First-principles data

Within HSE06, interstitial H near the GeO₂/Ge(001) interface (amorphous GeO₂ layer, 0.3 Å away from interface 2, bonded to 1 oxygen atom(s) when the charge is +1 and 1 when it is -1) (remark: one site in one model; shallow levels aren't counted; includes a wider rearrangement of the stack; the H stays a proton, with its electrons on the stack's own atoms) is found to have a stable defect charge at E_F − E_V = 0, with E_V that of Ge of 1 e and a stable charge q with the Fermi energy at the bottom of the Ge conduction band of -1 e.

Within r2SCAN, interstitial H near the HfO₂/Ge(001) interface (7.0 Å deep in the Ge from interface 1, upper Ge(001) surface facing HfO₂, bonds to 2 Ge at charge +1 vs. 1 Ge at charge -1) (remark: one site in one model; shallow levels aren't counted) is found to have a stable defect charge at E_F − E_V = 0, with E_V that of Ge of 1 e and a stable charge q with the Fermi energy at the bottom of the Ge conduction band of -1 e.

a substitutional Sb at the Ge dangling-bond position (2 Ge + 1 O back bonds) near Al₂O₃/Ge(001) (at a depth of 0.8 Å in Ge, measured from interface 1 between its upper (001) face and Al₂O₃) was studied in HSE06 (remark: one site in one model; shallow levels aren't counted), where its stable defect charge at E_F − E_V = 0, with E_V that of Ge equals 0.00 e and its stable charge q with the Fermi energy at the bottom of the Ge conduction band equals -1 e.

interstitial H near the SiO₂/Ge(001) interface (7.2 Å on the Ge side of interface 2, coordinated by 2 Ge at charge +1 and by 1 Ge at charge -1) was studied in r2SCAN (remark: one site in one model; shallow levels aren't counted), where its stable defect charge at E_F − E_V = 0, with E_V that of Ge equals 1 e and its stable charge q with the Fermi energy at the bottom of the Ge conduction band equals -1 e.